Calculations on HgZnSe2 [I-42d] with r2SCAN+rVV10 shifted to the HSE06 gap yield a refractive index at 589 nm (across c) of 3.01 and a refractive index at 589 nm (along c) of 2.92. With r2SCAN meta-GGA, we obtain for ZrTiCo$_2$ [Fm$\bar{3}$m] a shear modulus of 69.9 GPa, a Young's modulus of 180 GPa, a Poisson ratio of 0.29, a density of 7.12 g/cm³, a hydrostatic bulk modulus of 142 GPa and a universal anisotropy index of 0.02.